{"formula": "ZnF2 (110)", "case": "ligand transfer F* + CCl4 → Cl* + CFCl3, which hands Cl to a top Zn atom (originally bonded to 5 F), simulation cell with a 1.65 nm² cross-section parallel to the surface", "xc": "r2SCAN+rVV10", "remark": "the saddle may be that of another motion", "zero-point energy correction to the activation barrier, relative to the adsorbed state [eV]": -0.01, "zero-point vibrational energy correction to the TS energy, with separated reactants as the zero of energy [eV]": -0.01}
{"formula": "amorphous SiO2 surface with an OH density of 4.1 nm⁻²", "case": "reaction O-H* + O-NbCl4* → (O)2NbCl3* + HCl (later ligand exchange; following O-H* + NbCl5 → O-NbCl4* + HCl; the grafted Nb is bonded to one O and one OH of the surface), cell cross-section 1.45 nm² parallel to the surface", "xc": "r2SCAN+rVV10", "remark": "one patch of a glass that a learned potential made", "ZPE correction to the barrier [eV]": -0.11, "ΔZPE of reaction (to separated products) [eV]": -0.17}
{"formula": "amorphous Si3N4 with 4.3 F and 4.3 NH per nm²", "case": "etch step H(g) → H (on the site's neighbour N), with none of the surface's bonds parted (the first reaction of H• near the Si-N back bond (to *NH) of (*N)2(*NH)SiF), near the site: one N that starts bonded to H at 1.01, Si at 1.69 and Si at 1.71 Å, 1.16 nm² cell", "xc": "r2SCAN+rVV10", "remark": "one patch of a glass that a learned potential made; one site of one small amorphous model; the surface is metastable, as it has a lower form", "ΔZPE‡ (relative to the adsorbed state) [eV]": 0.04, "change in zero-point energy from the separated reactants to the transition state [eV]": 0.09, "zero-point energy term in the adsorption energy of the pre-reaction complex [eV]": 0.04}
{"formula": "otherwise chlorine-terminated Ge(001) 2x1 surface", "case": "reaction C2H4(g) → C2H4* (addition to dangling bonds; one C atom bonds to each site) at the two atoms of one dimer (bare Ge and bare Ge), cell cross-section 2.56 nm² parallel to the surface", "xc": "r2SCAN+rVV10", "ΔZPE‡ (transition state minus adsorbed state) [eV]": -0.02, "ZPE correction to the apparent activation barrier, measured from the separated reactants [eV]": 0.06, "ZPE shift of the initial-state adsorption energy (before reaction) [eV]": 0.08, "zero-point energy correction to the reaction energy from the separated reactants to the product [eV]": 0.10}
{"formula": "clean In0.5Ga0.5As(110) surface", "case": "etch step CH3F(g) → CH3 (on 1 As) + F (on 1 Ga) (CH3F breaking its C-F bond), computational cell spanning 1.46 nm² in the surface plane", "xc": "r2SCAN+rVV10", "remark": "the alloy is an ordered stand-in", "ΔZPE‡ (relative to the adsorbed state) [eV]": -0.03, "change in zero-point energy from the separated reactants to the transition state [eV]": -0.01, "zero-point energy term in the adsorption energy of the pre-reaction complex [eV]": 0.02, "ZPE correction to the reaction energy (separated reactants → product) [eV]": -0.01}
{"formula": "bare silicon (100) surface with p(2×2) buckled dimers", "case": "reaction AlCl3 → AlCl2* + Cl* (dissociative adsorption), calculated in a cell of 1.18 square nanometers", "xc": "r2SCAN+rVV10", "remark": "the saddle may be that of another motion", "zero-point correction to the barrier height measured from the adsorbed reactants [eV]": -0.01, "ZPE(TS) − ZPE(separated reactants) [eV]": 0.03}
{"formula": "bare monoclinic ZrO2(-111)", "case": "reaction Ti(OiPr)4 → Ti(OiPr)3* + OiPr* (dissociative adsorption), 1.33 nm² cell", "xc": "r2SCAN+rVV10", "remark": "the saddle covers only a later part of the step", "zero-point correction to the barrier height measured from the adsorbed reactants [eV]": -0.03, "ZPE(TS) − ZPE(separated reactants) [eV]": -0.01}
{"formula": "bare Cu2O(111)", "case": "reaction WF6 → WF5* + F* (dissociative adsorption), calculated in a cell of 1.24 square nanometers", "xc": "r2SCAN+rVV10", "remark": "other bonds change too", "zero-point correction to the barrier height measured from the adsorbed reactants [eV]": -0.02, "ZPE(TS) − ZPE(separated reactants) [eV]": -0.01, "zero-point correction to the reaction energy from the separated reactants to the product [eV]": -0.03}
{"formula": "otherwise H-terminated 4H-SiC(11-20)", "case": "reaction H(g) + F* → HF(g) (abstraction by a radical) at a surface Si atom, H on an adjacent C, 1.07 nm² surface cell", "xc": "r2SCAN+rVV10", "ΔZPE‡ (transition state minus adsorbed state) [eV]": 0.00, "ZPE correction to the apparent activation barrier, measured from the separated reactants [eV]": 0.02, "ZPE shift of the initial-state adsorption energy (before reaction) [eV]": 0.02, "zero-point vibrational energy (ZPVE) correction to the reaction energy between separated reactants and separated products [eV]": 0.16}
{"formula": "amorphous HfO2 with an unpassivated surface", "case": "etch step NF3(g) → 2 F (each on 1 Hf) + NF (on 1 O), with the surface's Hf-O parted (NF3 breaking its N-F bond), simulation cell with a 1.19 nm² cross-section parallel to the surface", "xc": "r2SCAN+rVV10", "remark": "one patch of a glass that a learned potential made", "zero-point energy correction to the activation barrier, relative to the adsorbed state [eV]": -0.04, "zero-point vibrational energy correction to the TS energy, with separated reactants as the zero of energy [eV]": 0.00, "zero-point energy change upon adsorption prior to reaction [eV]": 0.04, "zero-point energy correction to the reaction energy, from separated reactants to product [eV]": 0.01}
{"formula": "clean cobalt (0001) surface", "case": "reaction SiH3* → SiH2* + H* (further dissociation; following SiH4 → SiH3* + H*; the grafted Si is bonded to three Co of the surface), cell cross-section 0.84 nm² parallel to the surface", "xc": "r2SCAN+rVV10", "ZPE correction to the barrier [eV]": -0.07, "zero-point vibrational contribution to the energy of reaction [eV]": -0.02}
{"formula": "AlN(10-10) with OH on every surface Al and H on every surface N, one per atom", "case": "reaction O-H* + Ti(NMe2)4 → O-Ti(NMe2)3* + HNMe2 (first ligand exchange), cell cross-section 0.93 nm² parallel to the surface", "xc": "r2SCAN+rVV10", "ΔZPE‡ (transition state minus adsorbed state) [eV]": -0.07, "ZPE correction to the apparent activation barrier, measured from the separated reactants [eV]": -0.05, "ZPE shift of the initial-state adsorption energy (before reaction) [eV]": 0.02}
{"formula": "hydroxylated α-Al2O3 (0001) with a bridging OH density of 15.3 nm⁻²", "case": "reaction O-H* + InEt3 → O-InEt2* + C2H6 (first ligand exchange), calculated in a cell of 1.37 square nanometers", "xc": "r2SCAN+rVV10", "zero-point correction to the barrier height measured from the adsorbed reactants [eV]": -0.11, "ZPE(TS) − ZPE(separated reactants) [eV]": -0.11, "ZPE(adsorbed pre-reaction complex) − ZPE(separated reactants) [eV]": 0.00, "change in zero-point energy from isolated reactants to isolated products [eV]": 0.03}
{"formula": "hydrogen-terminated GaN(000-1) surface", "case": "reaction Zn(C2H5)2(g) + H* → ZnC2H5* + C2H6(g) (exchange with a surface group; the molecule's C atom bonds to the surface group's H atom, and the rest of the molecule stays on the surface) at a surface N atom, 75% H coverage of the top-layer atoms, lateral cell area 1.05 nm²", "xc": "r2SCAN+rVV10", "ΔZPE‡ (transition state minus adsorbed state) [eV]": -0.11, "ZPE correction to the apparent activation barrier, measured from the separated reactants [eV]": -0.10, "ZPE shift of the initial-state adsorption energy (before reaction) [eV]": 0.01, "zero-point vibrational energy (ZPVE) correction to the reaction energy between separated reactants and separated products [eV]": -0.01}
{"formula": "fluorinated anatase TiO2(101) with terminal F at 5.2 per nm² and bridging F at 5.2 per nm²", "case": "etch step *TiF2 + HCl(g) → *TiF2-Cl + H (on 1 O) (HCl splitting its H-Cl bond), computational cell spanning 1.16 nm² in the surface plane", "xc": "r2SCAN+rVV10", "ΔZPE‡ (relative to the adsorbed state) [eV]": 0.00, "change in zero-point energy from the separated reactants to the transition state [eV]": 0.02, "zero-point energy term in the adsorption energy of the pre-reaction complex [eV]": 0.02, "ZPE correction to the reaction energy (separated reactants → product) [eV]": 0.15}
{"formula": "Si0.5Ge0.5(100)-(2×1) slab with every dimer atom bonded to a single F", "case": "etch step (*Ge)(*Si)(*SiF)GeF + F(g) → (*Ge)(*Si)GeF2 + *SiF• (F• breaking the Ge-Si dimer bond, from the Ge side), at a site where one Ge atom starts bonded to F at 1.74, Si at 2.40, Si at 2.47, Ge at 2.44 Å, 1.22 nm² cell", "xc": "r2SCAN+rVV10", "remark": "its electronic state is in doubt; one random arrangement of the alloy; the saddle covers only a later part of the step", "zero-point energy correction to the activation barrier, measured from the initial state of the path [eV]": -0.01, "zero-point vibrational energy correction to the TS energy, with separated reactants as the zero of energy [eV]": 0.03}